First-principles data

According to RPBE + transition-state theory with r²SCAN vibrations, substitutional V on the Al sublattice paired with a single Al vacancy in Al3V (vanadium trialuminide) [I4/mmm] (Al3Ti-type structure) (remark: the same calculation in r2SCAN missed its lab check on diffusion in compounds; uses lower magnetic states in which it wasn't relaxed) has a log₁₀ of the defect's own diffusivity parallel to c (cm²/s, not multiplied by defect concentration) at 300 °C of -12.7.

At the r²SCAN + transition-state theory with r²SCAN vibrations level, the Si vacancy on Pt-terminated I4/mmm Pt2Si(101) (ideal cut, lowest-energy termination) (remark: this method missed its lab check on pure metals' adatoms; a lower path may exist; this ideal face wouldn't be stable in equilibrium) shows a log10 of the single-defect diffusivity in the [010] direction in cm² s⁻¹ at 300 °C of -19.0, a log₁₀ δD (surface mass transport, cm³/s, 100 °C, along [010], stoichiometric) of -59.5, a log₁₀ δD (surface mass transport, cm³/s, 300 °C, along [010], stoichiometric) of -41.3 and a log₁₀ δD (surface mass transport, cm³/s, 400 °C, along [010], stoichiometric) of -36.3.